Calculated properties

Sn<sub>3</sub>TiS<sub>6</sub>Se<sub>2</sub> (space group R-3m), Te dopant on a Se site (TeSe), 1 in every 4 substituted
functional: DFT (r2SCAN)
substitutional energy: 0.56 eV

(001)-oriented AgZr<sub>4</sub> surface (space group I4/mmm), film 10.6 angstroms in thickness
functional: DFT (r2SCAN)
density of states within about 0.2 eV of the Fermi energy: 0.972 states/eV per atom

In3AlP4 (space group I-42m), Pb substituting for In (site 1 of 2), 1 in 12
functional: DFT (r2SCAN)
substitutional energy: 1.73 eV

(110)-oriented Al<sub>5</sub>Ni<sub>4</sub>Ru surface (space group P4/mmm), film 8.2 angstroms in thickness
functional: DFT (r2SCAN)
density of states within about 0.2 eV of the Fermi energy: 0.544 states/eV per atom

(001)-oriented Zn<sub>2</sub>YGe<sub>2</sub> surface (space group Cmcm), film 7.9 angstroms in thickness
functional: HISS
calculated band gap: 0.00 eV

InNb<sub>3</sub> (space group Pm-3n), Mo dopant on a Nb site (MoNb), 1 in every 24 substituted
functional: DFT (r2SCAN)
lattice constant a: 5.298 Å
average of the 14 shortest interatomic distances from the doping site: 3.064 Å
lattice volume change on a per-atom basis: -0.478 %

AlCuSTe (space group I2<sub>1</sub>2<sub>1</sub>2<sub>1</sub>), Ge dopant on an Al site (GeAl), 1 in every 8 substituted
functional: DFT (LDA)
calculated max. energy gap near E<sub>F</sub>: 0.240 eV
calculated E<sub>LUMO</sub> − E<sub>HOMO</sub>: 0.000 eV

HfW2TiO8 (space group Immm), (001) surface, 6.9 Å film
functional: DFT (r2SCAN)
density of states within about 0.2 eV of the Fermi energy: 0.294 states/eV per atom

ZnRh<sub>3</sub> (space group P6<sub>3</sub>/mmc), neutral C interstitial (C<sub>i</sub>), cell size N<sub>atoms</sub> = 24
functional: DFT (r2SCAN)
displacement d<sub>max</sub> of the most displaced host atom: 0.080 Å

nickel monosilicide (NiSi) (space group Pmmn)
functional: r2SCAN+rVV10
density of states within about 0.4 eV of the Fermi energy: 0.256 states/eV per atom

(11-20)-oriented ZnCdMgSe<sub>3</sub> surface (space group P3m1), film 10.4 angstroms in thickness
functional: HISS
calculated lowest direct bandgap: 3.092 eV

(100)-oriented Bi<sub>2</sub>Ca<sub>3</sub>NaH surface (space group Immm), film 4.6 angstroms in thickness
functional: hybrid DFT (HSE06)
remark: doubtful: it includes the strain energy of another functional's geometry
surface energy per unit area: 0.63 J/m^2

orthorhombic TaMoGe2Si2 (space group Amm2)
functional: BLYP
density of states within about 0.4 eV of the Fermi energy: 0.298 states/eV per atom

Cs2InCrI6 (space group Fm-3m), (110) surface, 16.6 Å film
functional: DFT (PBEsol)
remark: not the ground state
surface energy per unit area: 0.14 J/m^2

ZnNiHf<sub>2</sub>N (space group P4/nmm)
functional: r2SCAN+rVV10
remark: doubtful: it includes the strain energy of another functional's geometry
formation enthalpy: -0.97 eV atom⁻¹

Ag<sub>2</sub>Y<sub>2</sub>TeS<sub>3</sub> (space group Cm)
functional: DFT (PBEsol)
electron band mass: 0.37 m₀